Simulation summary

Within ωB97M-V//ωB97X-D3(BJ), gaseous Ni(OH)(Me-amd) (name: (N,N'-dimethylacetamidinato)(hydroxo)nickel) is found to have a proportion of N 2p character in the vertically ionised molecular orbital of 78 %, a proportion of H 1s character in the vertically ionised molecular orbital of 9 %, a proportion of Ni 3d character in the vertically ionised molecular orbital of 7 % and an RMS radius of the orbital vacated by vertical ionization of 1.8 angstrom.

Within rev-vdW-DF2, the reaction TaNF* + H* → TaN* + HF* on N-terminated ε-TaN(10-11) (remark: this method missed its lab check; a reactant or product has no intact minimum) is found to have a barrier height from the separately adsorbed reactants of 3.75 eV.

Te at the O position (Te_O) in monoclinic zirconium(IV) oxide (4-fold Zr-coordinated O site, mean distance 2.21 Å, total magnetic moment 1 μB for q = +3 and 0 μB for q = +2, metastable configuration for q = +2) was studied in DD-r2SCAN (remark: it has rearranged away from the named sites; one charge is never the lowest (negative U)), where its mass-weighted structural difference ΔQ = (Σ mi ΔR_i²)^½ between charge states +3 and +2 equals 3.33 amu^½ Å and its peak atomic displacement for the +3/+2 charge-state pair equals 0.27 angstrom.

Within scalar-relativistic LDA, an isolated Ne⁰–Cu⁰ atom pair (lowest potential curve found, separated-atom asymptote set to zero) (remark: not checked against measurements) is found to have a potential energy of interaction with the atoms 0.45 Å apart of 768.3 eV, a potential energy of interaction with the atoms 0.5 Å apart of 556.3 eV, a potential energy of interaction with the atoms 0.6 Å apart of 311.7 eV, a potential energy of interaction with the atoms 0.7 Å apart of 186.6 eV, a potential energy of interaction with the atoms 0.8 Å apart of 115.2 eV and a potential energy of interaction with the atoms 0.9 Å apart of 70.04 eV.

Within r2SCAN+SOC, YZn3 (Pnma, no. 62) (r²SCAN meta-GGA geometry, axes labelled c, a, b from longest to shortest) is found to have a specific Sharvin conductance, (111) plane of 0.464 ×10¹⁵ S/m².

the reaction Ir(C2H4)2(acac)(g) + 47/2 O3(g) → Ir(s) + 9 CO2(g) + 47/2 O2(g) + 15/2 H2O(g) (acac: acetylacetonate) was studied in ωB97M-V with measured sublimation enthalpies (remark: this method missed its lab check), where its enthalpy change of the reaction at 298 K equals -96.36 eV.

Within r2SCAN meta-GGA, an In atom (bonded to 5 O; 3.59 Å from the defect) at an O vacancy holding one H (charge -1; as H on metal; the missing O was bonded to 3 In and 1 Zn; nearest metals In at 1.9 Å, Zn at 2.3 Å, In at 2.3 Å, In at 2.5 Å and In at 3.7 Å) in amorphous multicomponent oxide with In, Ga and Zn cations in a mole ratio of 5:1:3 (remark: such values missed their lab check, which had only other elements; a learned potential made the glass; it may ionize in a larger cell; metals trap two of the electrons, and in HSE06 such forms are almost never as stable as charge +1) is found to have a ¹¹⁵In C_Q of -254 MHz and a η (EFG) of 0.69.

Within rev-vdW-DF2, SiI2 on Si-terminated CoSi2(111) is found to have a minimum adsorbate–surface Si–Co distance of 2.22 angstrom, a minimum Si(ads)-Si(surf) bond distance of 2.37 angstrom and an internal I-Si bond length of the adsorbate of 2.50 angstrom.

An O atom (bonded to 2 In, 1 Ga and 1 Zn; 2.80 Å from the defect) at an O vacancy holding one H (charge +1; as H on metal; the missing O was bonded to 2 In and 2 Ga; nearest metals Ga at 1.8 Å, Ga at 2.0 Å, In at 2.3 Å, In at 2.4 Å and Ga at 3.4 Å) in amorphous multicomponent oxide with In, Ga and Zn cations in a mole ratio of 4:1:1 was studied in LAK on r2SCAN geometries (remark: such values missed their lab check; a learned potential made the glass), where its ¹⁷O quadrupole coupling constant (C_Q) equals -1.81 MHz.

The C–Pt complex (C_Si–Pt_Si) in elemental silicon-I (charge 0, C3v symmetry, local vibrational mode: the highest of 2, 2-fold degenerate) was studied in HSE06 at r2SCAN's lattice, where its harmonic frequency calculated in the 64-atom host supercell with one k-point equals 675 cm-1.

Fe diffusion via vacancies in nickel monosilicide (Pnma, no. 62) (substitutional on the Ni site, paired with a Ni vacancy, b < a < c setting) was studied in optB86b-vdW on r2SCAN geometries (remark: not checked against measurements), where its binding energy of the solute–vacancy pair (positive values mean binding) equals 0.04 eV.

Within PBEsol ΔSCF on r2SCAN+rVV10 geometries, an N atom (bonded to 2 N, and to Hf of the surface) of intact adsorbed benzotriazole on amorphous HfO2 surface with OH at an areal density of 6.7 nm⁻² (θ = 0.84 nm⁻²) (remark: not checked against measurements; one small patch, and a learned potential made the glass; less sure, as electrons probably drifted into a level that the hole pulls down) is found to have a core-level N 1s binding-energy shift (relative to N bonded to 2 N in gaseous benzotriazole) of -0.65 eV.